Calculated properties

At the LDA level, a sheet of HfSe2 shows a mean electron effective mass of 0.29 m_e.
According to PBE, SrPb2Zr3O9 (space group Amm2) has a mean electron effective mass of 0.66 m_e.
According to PBEsol, LiAlHf2O6 (space group Pmm2) has a mean electron effective mass of 0.49 m_e.
According to r2SCAN, Pb2AlTaO6 (space group P4/mmm) (ε_biax = -1% in the (001) plane) (remark: doubtful) has a mean electron effective mass of 0.43 m_e.